DFT results

| Compound | Space group | System | Method | Remark | Result | expt. |
|---|---|---|---|---|---|---|
| Ge$_{5}$SSe$_{3}$Te | R3m | - | r2SCAN+SOC | - | calculated band-gap energy 0.24 eV | - |
| PbCdSe$_{2}$ | P-4m2 | - | HSE | - | min. optical phonon freq. at Γ (imag. as negative) -28.65 cm-1 | - |
| YZn$_{3}$P$_{3}$ | P6$_{3}$/mmc | - | HSE | - | calculated band-gap energy 0.89 eV | - |
| SnGe$_{12}$Si$_{3}$ | P3m1 | biaxially strained by +3% in the (0001) plane, cell otherwise fixed | LDA | - | total energy per atom referenced to zero strain 21.79 meV/atom; average of the two in-plane principal stresses (tension taken as positive) 4.828 GPa | - |
| Zn$_{2}$PbO$_{4}$ | Fd-3m | keeping the Ni$_{2}$PbO$_{4}$ lattice | r²SCAN | - | min. optical phonon freq. at Γ (imag. as negative) 99.10 cm-1 | - |
| In$_{2}$SbSe | P4/mmm | - | GGA-PBEsol | - | D(E) averaged from about 0.2 eV below to about 0.2 eV above E$_{F}$ 0.329 states/eV per atom; Hill shear modulus 27.93 GPa; E$_{Hill}$ 72.41 GPa; elastic constant C$_{11}$ 86.45 GPa; elastic constant C$_{12}$ 61.14 GPa; elastic constant C$_{13}$ 26.97 GPa | - |
| anti-NiAs-type NbN | - | at 10 gigapascals | PET-OMAD-S (machine-learned potential) | without LO-TO splitting | highest Γ-point phonon frequency 696 cm-1 | - |
| NbRuSi | P-6m2 | +3% (10-10) biaxial strain | rev-vdW-DF2 | - | calculated band-gap energy 0.00 eV | unstrained NbRuSi (TiFeSi type, oI36, Ima2): band gap = 0 eV (a metal, no gap) |
| V$_{5}$Au | Cmmm | - | optB88-vdW | - | atomic volume 14.0 Å³/atom | - |
| NaBaAgHfSe$_{4}$ | I-4 | - | r²SCAN | - | average electron effective mass 1.15 mₑ | - |
| Bi4S4I3Cl | P3m1 | - | r2SCAN+D3(BJ) | - | formation energy -0.66 eV per atom | - |
| Ta$_{3}$Ga$_{2}$B$_{2}$ | Immm | - | HSE | doubtful: the cell and its end members may not have kept one structure | E$_{mix}$ (ref. Ta$_{3}$B$_{4}$ and Ta$_{3}$Ga$_{4}$, both Immm) 225.4 meV/atom | - |
| BeMgZn2S4 | P-42m | -1.5% biaxial strain in the (100) plane | GGA-PBEsol | - | atomic volume 18.3 Å³/atom | - |
| Ta5Fe | P4/mmm | +2.4% biaxial strain in the (100) plane, other dimensions held | r²SCAN | without LO-TO splitting | highest Γ-point phonon frequency 209 cm-1 | - |
| InSiS$_{3}$ | C2/m | - | r2SCAN+D3(BJ) | - | formation energy -0.75 eV per atom | - |
| VRh3 | Pm-3m | -1.5% uniaxial strain along [111] | r²SCAN | - | calculated band-gap energy 0.00 eV | - |